Simulation summary

Within DFT-r2SCAN, hexagonal Rh₂Bi₃ (space group P6₃/mmc) is found to have a volume-normalised absorption cross-section of a small spherical particle in water over 400–700 nm of 17 μm²/μm³ and a volume-normalised absorption cross-section of a small spherical particle in water over 700–1350 nm of 3.8 μm²/μm³.

CaRh2GaSn (space group P4/nmm) was studied in DFT-r2SCAN, where its cell volume per atom equals 19.6 A^3/atom.

Within r2SCAN+rVV10, hexagonal Rb₆CrP₄ (space group P6₃mc) is found to have a Cr–P nearest-neighbor distance of 2.19 Å and a Rb–P nearest-neighbor distance of 3.32 Å.

cubic CuZnSb (space group F-43m) was studied in DFT-r2SCAN, where its average net Bader charge per Cu atom equals -0.21 e, its average net Bader charge per Zn atom equals 0.39 e and its average net Bader charge per Sb atom equals -0.18 e.

tetragonal ScPt₉Sb₂ (space group P4/mmm) was studied in DFT-r2SCAN, where its real permittivity ε′ at 633 nm equals 15 and its imaginary part of the dielectric function at 633 nm equals 29.

Within r2SCAN+rVV10 shifted to the HSE06 gap, Ba3GaS4Cl (space group Pnma) is found to have a static refractive index n(0) of 2.13, a high-frequency dielectric constant ε∞ of 4.56, an index of refraction at 589 nm of 2.21, a double refraction at long wavelengths of 0.049, a 589 nm birefringence of 0.054 and an Abbe number (νd) of 22.

Within DFT-r2SCAN, rhombohedral Zr₄Ir₃ (space group R-3m) is found to have a plasma energy ħω_p of 4.31 eV, an RMS Fermi velocity of 4.98 ×10⁵ m/s, a ρλ of 14.7 ×10⁻¹⁶ Ω m², a min. plasma freq. of 4.29 eV, a maximum Drude plasma frequency of 4.36 eV and a resistivity–mean free path product along the best axis of 14.3 ×10⁻¹⁶ Ω m².

Within DFT-r2SCAN, trigonal Ag₄InAl₂ (space group P3m1) is found to have an average Bader volume per Ag atom of 19.7 Å³, an average Bader volume per In atom of 19.8 Å³ and an average Bader volume per Al atom of 12.7 Å³.

monoclinic Ba₃Ag₂Zn₄ (space group C2/m) was studied in DFT-r2SCAN, where its real permittivity ε′ at 633 nm equals -11 and its imaginary part of the dielectric function at 633 nm equals 9.4.

orthorhombic La₄Ni₃Zn (space group Pmm2) was studied in DFT-r2SCAN, where its colour parameter L* equals 80, its CIELAB a* equals 0.00, its CIE 1976 b* coordinate equals 0.00 and its CIELAB chroma equals 0.00.

Within r2SCAN+U, tetragonal LiTl₂MnF₆ (space group I4/mmm) is found to have a μ0M of 0.33 T.

monoclinic Y₁₆Se₁₆F₁₅ (space group Pm) was studied in DFT-r2SCAN, where its enthalpy of formation equals -3.14 eV atom⁻¹.